Computed values

We ran rigid-ion Morse (force field) on Sn2ZrCaO7 in C2 and found that its G_Hill is 23.70 GPa, its modulus of elasticity (Hill average) is 66.42 GPa, its νH is 0.402, its longitudinal wave speed cL in a polycrystal is 5.522 km/s, its polycrystalline shear wave velocity is 2.240 km/s and its Debye temperature from elastic constants is 303.8 K.
We ran DFT-PBEsol on LiK2CsCl4 in Cmmm and found that its G_Hill is 8.45 GPa, its modulus of elasticity (Hill average) is 22.13 GPa, its highest zone-center phonon frequency of the computed cell is 211.0 cm-1, its νH is 0.309, its longitudinal wave speed cL in a polycrystal is 3.423 km/s and its polycrystalline shear wave velocity is 1.800 km/s.
We ran MACE-MPA-0 (machine-learned potential) on Sc4Ba3O9 in R-3 and found that its G_Hill is 62.24 GPa, its modulus of elasticity (Hill average) is 159.2 GPa, its νH is 0.279, its longitudinal wave speed cL in a polycrystal is 6.285 km/s, its polycrystalline shear wave velocity is 3.479 km/s and its Debye temperature from elastic constants is 469.5 K.
When TaW3 in Ama2 is calculated with SevenNet-l3i5 (machine-learned potential), the G_Hill is 76.97 GPa, the modulus of elasticity (Hill average) is 211.7 GPa, the νH is 0.375, the longitudinal wave speed cL in a polycrystal is 4.604 km/s, the polycrystalline shear wave velocity is 2.056 km/s and the Debye temperature from elastic constants is 270.2 K.
When LaY in P-3m1 is calculated with DFT-PBEsol, the G_Hill is 16.61 GPa, the modulus of elasticity (Hill average) is 42.77 GPa, the elastic stiffness constant C11 is 57.29 GPa, the elastic stiffness constant C12 is 19.85 GPa, the elastic stiffness constant C13 is 20.56 GPa and the elastic stiffness constant C33 is 65.86 GPa.
We ran PET-OMAD-S (machine-learned potential) on Ga3AlLa2Ca2Si4 in Cm and found that its G_Hill is 40.31 GPa, its modulus of elasticity (Hill average) is 100.4 GPa, its highest zone-center phonon frequency of the computed cell is 432.7 cm-1, its ΔH_mix relative to CaLaAl2Si2 (P-3m1) and CaLaGa2Si2 (P-3m1) is -11.63 meV per atom, its νH is 0.245 and its longitudinal wave speed cL in a polycrystal is 5.146 km/s.
When Zn2Mg2CsAs3 in Pmmm is calculated with PET-OMAD-S+D3(BJ) (machine-learned potential), the G_Hill is 24.51 GPa, the modulus of elasticity (Hill average) is 60.50 GPa, the νH is 0.234, the longitudinal wave speed cL in a polycrystal is 3.796 km/s, the polycrystalline shear wave velocity is 2.236 km/s and the Debye temperature from elastic constants is 260.4 K.
When VTa4HfC6 in P-3m1 is calculated with PET-OMAD-S (machine-learned potential), the G_Hill is 170.8 GPa, the modulus of elasticity (Hill average) is 428.0 GPa, the elastic stiffness constant C11 is 508.8 GPa, the elastic stiffness constant C12 is 159.8 GPa, the elastic stiffness constant C13 is 201.6 GPa and the elastic stiffness constant C33 is 459.0 GPa.